Simulation summary

[DFT (r2SCAN)] Na5InO4 in P21212: ΔEf = -1.5 eV/atom